DFT results

According to r2SCAN+rVV10, Ba₆Te₃SeS₂ (C2/m) has an electric field gradient V_zz at Se of -1.89 ×10²¹ V/m², an asymmetry parameter of the electric field gradient at Se of 0.04, an electric field gradient V_zz at S of -0.65 ×10²¹ V/m², an asymmetry parameter of the electric field gradient at S of 0.04, a magnitude of the S quadrupole coupling constant of 1.09 MHz and a highest nuclear quadrupole resonance frequency of sulfur of 0.547 MHz. According to r2SCAN meta-GGA, Gd₇Pd₃ (P6₃mc) has an electric field gradient V_zz at Pd of 11.5 ×10²¹ V/m², an asymmetry parameter of the electric field gradient at Pd of 0.01, a magnitude of the Pd quadrupole coupling constant of 184 MHz and a highest nuclear quadrupole resonance frequency of palladium of 55.1 MHz. According to r2SCAN+rVV10, Cs3U3SnS8 (R-3m) has an electric field gradient V_zz at Cs of -13.0 ×10²¹ V/m², an asymmetry parameter of the electric field gradient at Cs of 0.71, a magnitude of the Cs quadrupole coupling constant of 1.08 MHz, a highest nuclear quadrupole resonance frequency of cesium of 0.219 MHz, an electric field gradient V_zz at Sn of -1.00 ×10²¹ V/m² and an asymmetry parameter of the electric field gradient at Sn of 0.00. According to r2SCAN meta-GGA, CeUZn₂Sb₂O₂ (P4mm) has an electric field gradient V_zz at Zn of -1.03 ×10²¹ V/m², an asymmetry parameter of the electric field gradient at Zn of 0.59, a magnitude of the Zn quadrupole coupling constant of 3.03 MHz and a highest nuclear quadrupole resonance frequency of zinc of 0.857 MHz. According to r2SCAN meta-GGA, Ba2AlSi (Amm2) has an electric field gradient V_zz at Al of 1.80 ×10²¹ V/m², an asymmetry parameter of the electric field gradient at Al of 0.34, a magnitude of the Al quadrupole coupling constant of 6.40 MHz, a highest nuclear quadrupole resonance frequency of aluminum of 1.88 MHz, an electric field gradient V_zz at Si of -0.90 ×10²¹ V/m² and an asymmetry parameter of the electric field gradient at Si of 0.75. According to r2SCAN meta-GGA, SrRhPdSn₂ (P4/nmm) has an electric field gradient V_zz at Pd of 6.84 ×10²¹ V/m², an asymmetry parameter of the electric field gradient at Pd of 0.00, a magnitude of the Pd quadrupole coupling constant of 109 MHz and a highest nuclear quadrupole resonance frequency of palladium of 32.7 MHz. At the r2SCAN+U level, Ra₂LuMoO₆ (Immm) shows an electric field gradient V_zz at Mo of 13.6 ×10²¹ V/m², an asymmetry parameter of the electric field gradient at Mo of 0.47, a magnitude of the Mo quadrupole coupling constant of 7.23 MHz and a highest nuclear quadrupole resonance frequency of molybdenum of 2.08 MHz. According to r2SCAN+U+rVV10, PbSnVCl6 (P-31c) has an electric field gradient V_zz at Pb of 8.44 ×10²¹ V/m², an asymmetry parameter of the electric field gradient at Pb of 0.00, an electric field gradient V_zz at Sn of 1.06 ×10²¹ V/m², an asymmetry parameter of the electric field gradient at Sn of 0.00, an electric field gradient V_zz at V of 0.019 ×10²¹ V/m² and an asymmetry parameter of the electric field gradient at V of 0.00.